First-principles data

We ran LDA on scandium nitride (ScN) (No. 194) (-0.75% biaxial strain in the (0001) plane) (remark: doubtful: the gap is so narrow that the bands may be inverted) and found that its CBM effective mass is 0.31 m0.

We ran LDA on SrSnO2 (P21/m) and found that its CBM effective mass is 0.92 m0.

When Nb₂Sr₄O₉ (No. 164) is calculated with r2SCAN, the CBM effective mass is 0.83 m0.

When Bi2Sb2S3Se3 (R3m) (+1% uniaxial strain along [1-100]) is calculated with r²SCAN+D3(BJ), the CBM effective mass is 0.21 m0.

We ran PBEsol on Ti₂ZrHfO₈ (No. 6) (-2% uniaxial strain along [001]) and found that its CBM effective mass is 0.96 m0.

When Ti₂ZrO₆ (No. 5) (+1.5% biaxial strain in the (100) plane, other dimensions held) is calculated with PBEsol, the CBM effective mass is 1.16 m0.

We ran GFN1-xTB (tight binding) on SnGeSi₄N₈ (No. 6) (+1.5% biaxial strain in the (001) plane) and found that its CBM effective mass is 1.41 m0.

When defect chalcopyrite cadmium gallium telluride (-2% biaxial strain in the (100) plane) is calculated with PBEsol, the CBM effective mass is 0.30 m0.

When In4Te2SeS (P3m1) is calculated with PBE+D3(BJ) (remark: doubtful: the gap is so narrow that the bands may be inverted), the CBM effective mass is 0.06 m0.

We ran PBE+D3(BJ) on MoWS₂Se₂ (No. 156) and found that its CBM effective mass is 0.55 m0.

When chalcopyrite CuGaTe2 (I-42d) is calculated with LDA (remark: doubtful: the gap is so narrow that the bands may be inverted), the CBM effective mass is 0.03 m0.

When Li2CdSiSe4 (I-4) (+2.4% biaxial strain in the (001) plane) is calculated with GLLB-SC, the CBM effective mass is 0.29 m0.

We ran rVV10 on a 2D slab of ZrHfSe₄ (+3% uniaxial strain along a shortest lattice vector) and found that its CBM effective mass is 0.30 m0.

We ran r2SCAN on HfZrO4 (Pmmn) (+0.75% biaxial strain in the (001) plane) and found that its CBM effective mass is 0.97 m0.

When Zn₃Be₃S₄Se₂ (No. 8) (+1% uniaxial strain along [001], other dimensions held) is calculated with GLLB-SC, the CBM effective mass is 0.24 m0.

When c-zirconium dioxide (at 6 GPa) is calculated with PBEsol, the CBM effective mass is 0.74 m0.